crystal & space group & case & functional & remark & result \\
\hline
tetragonal tungsten vanadium oxide (WVO$_{4}$) & P-42$_{1}$m & (1 0 0) slab, film 9.4 angstroms in thickness & DFT (PBEsol) & doubtful: the cell isn't fully relaxed & γ$_{surf}$ 1.25 J/m2 \\
Mg2Pd2In3 & C2/m & (100) surface, 4.6 Å film & DFT (PBEsol) & - & γ$_{surf}$ 1.03 J/m2 \\
cubic Cu$_{3}$N & - & chlorine atom occupying a nitrogen lattice site (Cl$_{\mathrm{N}}$), substitution level 1/8 & r2SCAN meta-GGA & - & cell length a 3.781 Å; avg. dopant–NN distance (6 neighbors) 2.695 Å; volume change per atom -0.624 % \\
rhombohedral manganese oxide (Mn$_{5}$O$_{8}$) & R-3m & phosphorus atom occupying an oxygen lattice site (P$_{\mathrm{O}}$) (3-fold site), substitution level 1/16 & DFT (PBEsol) & - & energy of substitution 3.86 eV \\
monoclinic BaLiBO$_3$ & P2$_1$/c & Zn on the B site, 1 in 8 & PBEsol+SOC & - & net spin magnetic moment per cell 0.998 μ_B; largest atomic spin magnetic moment 0.270 μ_B; largest orbital moment magnitude on any atom 0.008 μ_B \\
orthorhombic cadmium zinc telluride (CdZn$_{2}$Te$_{3}$) & Imm2 & (0 1 0) slab, film 13.2 angstroms in thickness & DFT (PBEsol) & - & IP 5.18 eV \\
Ba3CaRu2O9 & P-3m1 & Hf substituting for Ba (site 1 of 2), 1 in 6 & r2SCAN meta-GGA & doubtful & energy of substitution -0.45 eV \\
tetragonal Ta-Au compound Ta$_{3}$Au$_{2}$ & I4/mmm & - & BEEF-vdW & - & mean density of states in a window of roughly ±0.4 eV centred on E$_{F}$ 0.599 states/eV per atom \\
Pb6SSe2Te3 & P3m1 & Br substituting for Se (site 2 of 2), 1 in 8 & DFT (PBEsol) & doubtful & energy of substitution -0.30 eV \\
tetragonal lanthanum rhodium nickel arsenide (La$_{2}$Rh$_{3}$NiAs$_{4}$) & P-4m2 & germanium atom occupying an arsenic lattice site (Ge$_{\mathrm{As}}$) (site 3 of 3), 12.5% Ge-doped & r2SCAN meta-GGA & - & mean density of states in a window of roughly ±0.4 eV centred on E$_{F}$ 0.612 states/eV per atom \\
Hf2TiSe2Te4 & C2/m & sheet, 1 layer & HSE06+D3(BJ) & - & mean density of states in a window of roughly ±0.2 eV centred on E$_{F}$ 0.128 states/eV per atom \\
Nb2PdSi2 & P4/mbm & Hf substituting for Nb, 1 in 12 & HSE06 hybrid DFT & - & mean density of states in a window of roughly ±0.4 eV centred on E$_{F}$ 0.407 states/eV per atom \\